Simulation summary

HSE gives CaSnP2O8 (#12) a calculated max. energy gap near EF of 5.528 eV and a calculated E_gap (HOMO-LUMO) of 5.528 eV. HSE06+D3 gives LiCN4H2O (#2) a calculated direct gap Eg,dir of 5.849 eV. rVV10 predicts that a two-dimensional crystal of In2Te3 (#1) (3 monolayers) has an average distance from each atom to its closest neighbor of 2.868 angstrom, a thickness d from the bottommost to the topmost atom of 27.83 angstrom and an average layer spacing d_avg of 10.26 angstrom. vdW-DF-cx predicts that a two-dimensional crystal of PtTeCl2 (#2) (4 monolayers) has a calculated direct gap Eg,dir of 1.175 eV. HSE06+D3(BJ) predicts that the point defect P(Se) (site 9 of 10) in TaTi2Sn2Se10 (#156) (substitution level 1/30) has a DOS within ~0.4 eV of EF of 0.222 states/eV per atom. r²SCAN gives Y2ScGaC2O2 (#10) a density ρ of 4.930 g/cm^3, an average distance from each atom to its closest neighbor of 2.154 angstrom, an a-axis lattice constant of 6.048 angstrom, a length of lattice vector b of 3.514 angstrom, a lattice constant c of 11.23 angstrom and a conventional unit cell angle β of 100.4 deg. HSE gives HfZr2TiN4 (#156) a DOS within ~0.4 eV of EF of 0.221 states/eV per atom. vdW-DF3-opt1 gives the neutral point defect Si(Sn) (site 4 of 4) in Si3GeSn2 (#156) (36 atoms per supercell, pure elements as reference) (remark: doubtful: it includes the strain energy of another functional's geometry) a ΔEf of -0.2 eV.